| Crystal | System | Theory | Remark | Isotropic hyperfine parameter a(⁶⁹Ga) [MHz] | Anisotropic part (A∥ − a_iso)/2 of the ⁶⁹Ga hyperfine interaction [MHz] |
|---|---|---|---|---|---|
| wurtzite GaN | Sb_Ga defect, charge +1, spin 1/2, about C3v symmetry, nucleus: Ga with 4 N at 1.95 Å, 3.05 Å from the atom with the most spin | HSE06 | the isotropic part lacks core polarization | -7.06 | 0.38 |